DFT results

1. wz-AlN with a cation-site Sc concentration of 41.7%, film orientation (0001), biaxial strain 0%, one Al₂₈Sc₂₀N₄₈ SQS, switching path: uniform, via layered hexagonal: r²SCAN+rVV10 ½ΔP on switching, c-axis component 102.4 μC cm⁻², mean anion travel with respect to the cation sublattice 0.988 Å, path-averaged dynamical charge of the anion -3.05 e
2. Sc-doped wurtzite GaN with Sc on 41.7% of cation sites, confined to alternate (0001) planes, homogeneous ferroelectric switching via the layered hexagonal (h-BN-like) state, Ga₂₈Sc₂₀N₄₈ supercell, zero external stress: PBEsol ½ΔP on switching, c-axis component 113.3 μC cm⁻²
3. polar orthorhombic ZrO₂ (No. 29) with Y on 12.5% of cation sites, filling adjacent cation planes perpendicular to the b axis one after another, and compensating vacancies on 3.12% of O sites, stress-free conditions, Zr₂₈Y₄O₆₂ computational cell, concerted polarization reversal of the whole cell via the tetragonal state: r2SCAN (remark: the polar phase is strongly distorted; includes an atom's hop to another site) ½ΔP on switching, c-axis component 31.2 μC cm⁻²
4. polar o-phase of ZrO₂ (Pca2₁), coherent (nucleation-free) switching through Pbcm, oxygen shifting across the cation planes, (001) film, -2% biaxial strain: LDA (remark: not checked against measurements) ½ΔP on switching, c-axis component 65.6 μC cm⁻²